DFT results

* 36H-SiC, under +2.25% shear between [0001] and [11-20]: HSE06 electron effective mass m* 0.49 m_0; vs measured: unstrained SiC (phase not stated): electron mass = 0.6 m_e (mean value)
* GaCl2 [Cm]: rev-vdW-DF2 (remark: doubtful: it relaxed to a cell whose proportions differ from the given one's by over 8%) electron effective mass m* 1.76 m_0
* C2N4O4S3 [C2/c], biaxially strained by -3% in the (001) plane: r2SCAN+D3(BJ) electron effective mass m* 2.60 m_0
* Cs3Cl2Br [P-6m2], +0.8% uniaxial deformation along [0001]: PBEsol electron effective mass m* 0.40 m_0
* Nb2PbO6 [Pmma]: r2SCAN electron effective mass m* 0.67 m_0
* NaBrF6 [R-3m]: EV93 (remark: doubtful) electron effective mass m* 2.84 m_0
* ZnMgO2 [P3m1], +1.5% uniaxial deformation along [11-20]: PBEsol electron effective mass m* 0.24 m_0
* CdPbF4 [C2/m], using the PbCuF4 cell parameters: LAK electron effective mass m* 0.54 m_0
* YTaN2O [Pmc21], at 10 GPa: SOGGA electron effective mass m* 1.33 m_0
* Sc2CF2 [R-3m], under +2.25% shear between [11-20] and [0001]: GLLB-SC (remark: doubtful) electron effective mass m* 0.76 m_0
* HBr phase III, biaxially strained by -1.2% in the (001) plane: PBEsol+D3(BJ) electron effective mass m* 0.35 m_0
* SnMoS4, sheet, +3.2% biaxial strain in its plane: PBEsol (remark: doubtful: the gap is so narrow that the bands may be inverted) electron effective mass m* 0.96 m_0
* C2H12Ga2N2 [P21/c]: r2SCAN+rVV10 electron effective mass m* 1.00 m_0
* A-Gd2O3: PBEsol (remark: doubtful) electron effective mass m* 3.14 m_0
* AlLiTl2H6 [Fm-3m]: LDA electron effective mass m* 0.24 m_0
* BiYSr2O2Te3 [Cm], biaxially strained by +1.2% in the (001) plane: r2SCAN (remark: doubtful) electron effective mass m* 0.92 m_0